r2SCAN predicts that AuZn11In (space group C2/m) has a number of electrons in occupied 5d states per Au atom of 9.7, a gold 5d band centre (filled states only, Fermi level at zero) of -5.61 eV, a number of electrons in occupied 3d states per Zn atom of 10, a zinc 3d band centre (filled states only, Fermi level at zero) of -7.91 eV, a number of electrons in occupied 5s states per In atom of 1.8 and an indium 5s band centre (filled states only, Fermi level at zero) of -4.89 eV.